{"formula": "amorphous Si2N2O", "case": "interstitial H", "xc": "DFT-HSE06", "remark": "this method failed its lab check in oxides; a learned potential made the glass; the carrier often lies away from the defect", "σ of ε(+1/0) − E_VBM over sites [eV]": 0.54}
{"formula": "amorphous GeO2", "case": "Bi on Ge's site", "xc": "DFT-HSE06", "remark": "this method failed its lab check; a learned potential made the glass", "σ of ε(+1/0) − E_VBM over sites [eV]": 0.48, "σ of ε(0/-1) − E_VBM over sites [eV]": 0.49, "σ of ε(+1/-1) − E_VBM over sites [eV]": 0.24}
{"formula": "a-Hf2Si2N2O5", "case": "Si-on-O antisite (Si_O)", "xc": "DFT-HSE06", "remark": "this method failed its lab check in oxides; a learned potential made the glass; often metastable", "σ of ε(+1/-1) − E_VBM over sites [eV]": 0.25}
{"formula": "a-HfSiO4", "case": "S-on-O substitution (S_O)", "xc": "DFT-HSE06", "remark": "this method failed its lab check; a learned potential made the glass", "σ of ε(+2/+1) − E_VBM over sites [eV]": 0.52, "σ of ε(+1/0) − E_VBM over sites [eV]": 0.29, "σ of ε(0/-1) − E_VBM over sites [eV]": 0.25, "σ of ε(+2/0) − E_VBM over sites [eV]": 0.36}
{"formula": "a-Al2MgO4", "case": "vacant O site (Va_O)", "xc": "DFT-HSE06", "remark": "this method failed its lab check; a learned potential made the glass", "σ of ε(+2/+1) − E_VBM over sites [eV]": 0.53, "σ of ε(+1/0) − E_VBM over sites [eV]": 0.30, "σ of ε(+2/0) − E_VBM over sites [eV]": 0.40, "σ of ε(0/-2) − E_VBM over sites [eV]": 0.19}
{"formula": "a-Zr2Al2O7", "case": "F interstitial defect (F_i)", "xc": "DFT-HSE06", "remark": "this method failed its lab check; a learned potential made the glass", "σ of ε(0/-1) − E_VBM over sites [eV]": 0.17}
{"formula": "a-La2O3", "case": "Sc-on-La substitution (Sc_La)", "xc": "DFT-HSE06", "remark": "this method failed its lab check; a learned potential made the glass", "σ of ε(+1/0) − E_VBM over sites [eV]": 0.28}
{"formula": "a-Al3NO3", "case": "electrons trapped by the film itself", "xc": "DFT-HSE06", "remark": "this method failed its lab check in oxides; a learned potential made the glass; often metastable", "σ of ε(0/-1) − E_VBM over sites [eV]": 0.33, "σ of ε(0/-2) − E_VBM over sites [eV]": 0.21}